Calculated properties

When an O atom (neighbours In at 2.05 Å (which has 5 O), In at 2.11 Å (5 O), In at 2.14 Å (4 O); 3.02 Å from the defect) at an O vacancy (charge 0; the missing O was bonded to 1 In and 2 Ga; nearest metals In at 1.6 Å, Ga at 1.7 Å, Ga at 2.9 Å, In at 3.1 Å and Zn at 3.4 Å) in amorphous InGaZnO_x (In/Ga/Zn molar ratio 1/2/1) (broadening of 1 eV, energy axis shifted so the ZnO peak matches experiment) is calculated with r2SCAN with a full core hole (remark: such values missed their lab check; a learned potential made the glass; includes a lasting rearrangement of the glass), the O K-edge absorption onset at a cross section of 0.25 Mb is 530.92 eV, the centre of gravity of the oxygen K-edge X-ray absorption spectrum over 528–548 eV is 538.47 eV, the position of the 1st of 4 absorption peaks at the O K edge is 532.1 eV, the O K-edge absorption peak energy (2nd of 4 peaks) is 534.1 eV, the E_peak (O K-edge absorption, peak 3 of 4) is 538.0 eV and the O K-edge NEXAFS peak position (4th of 4) is 539.7 eV.